- Ir2BaBAs in I4mm, (100) surface plane, 11.9 Å thick layer: GGA-PBEsol DOS within ~0.2 eV of E_F 0.385 states/eV per atom
- Al4Pt4Ba in I4/m, (001) surface plane, 9.2 Å thick layer: HSE (remark: doubtful) DOS within ~0.2 eV of E_F 0.472 states/eV per atom
- Pd2PtHf in I4/mmm, (100) surface plane, 4.0 Å thick layer: HSE DOS within ~0.2 eV of E_F 0.276 states/eV per atom
- CuAu8 in I4/mmm, (001) surface plane, 5.9 Å thick layer: GGA-PBEsol (remark: doubtful) DOS within ~0.2 eV of E_F 0.368 states/eV per atom